Calculated properties

At the perturbation theory for the dielectric response (r2SCAN) level, Na2ZnS2 in Ibam shows a high-frequency dielectric constant ε_∞ used in the polaron model of 3.99.

According to PBEsol, titanium diantimonide (TiSb2) in I4/mcm has a smallest principal value of the phonon-limited resistivity tensor at 300 K of 33.69 μΩ cm, an electrical resistivity anisotropy ratio (max/min) of 1.54, a phonon-limited electrical resistivity at 77 K from the Ziman formula of 6.85 μΩ cm, a temperature coefficient of resistivity (TCR) due to electron-phonon scattering at 300 K of 0.37 % per K, a Drude relaxation time at 300 K of 42.3 fs and a PBEsol plasma energy of 1.62 eV.